DFT results

According to r2SCAN meta-GGA, carbon at an interstitial site in Re (P6$_3$/mmc, hexagonal) (P_CH$_4$ = P_H$_2$ = 1 bar, solid solution only, compounds not considered) (remark: this method missed its lab check on heats of solution; beyond the dilute limit, so only a formal value) has a log10 of the solubility in C atoms per host atom (800 °C) of 0.0.